Simulation summary

## Fe₂NiTe₂, Co(Fe) in a sheet, site fraction 1/8
DFT-PBEsol results
vacuum work function: 4.19 eV

## IrCuB in Fdd2, (010) surface, 9.9 Å film
DFT (LDA) results
vacuum work function: 5.36 eV

## TaNb₂W₂Mo, thin film exposing the (100) face, ≈10-Å-thick layer with the outermost Mo substituted by Ti, indices in the ordered crystal's lattice basis
BLYP results
vacuum work function: 2.79 eV

## TaRh₃(0001) in P6₃/mmc, 6.6 Å thick
DFT-PBEsol results
vacuum work function: 5.10 eV

## NbMoGe4 in C2/m, (110) surface, 9.3 Å film
DFT-HSE06 results
vacuum work function: 4.83 eV

## Ir3Rh in P63/mmc, (0001) surface, 4.4 Å film
HSEsol results
vacuum work function: 5.66 eV

## Hf2STe3 in C2/m, sheet, 2 layers
r²SCAN+D3(BJ) results
vacuum work function: 4.83 eV

## ordered ZrIn₀.₅Al₀.₅(110) in Pmmm, 5.0 Å thick
AM05 results
vacuum work function: 3.86 eV

## Ca2Pt2In in C2/c, (100) surface, 14.5 Å film
DFT-HSE06 results
vacuum work function: 3.30 eV

## TiIrCoSi in F-43m, (110) surface, 4.2 Å film
DFT (LDA) results
remark: not the ground state
vacuum work function: 4.45 eV

## MoPt4 in I4/m, (100) surface, 12.4 Å film
DFT-PBEsol results
vacuum work function: 5.35 eV

## Au₃Ag₄Sn₂(100) in C2/m, 8.9 Å thick
r²SCAN+SOC results
vacuum work function: 4.51 eV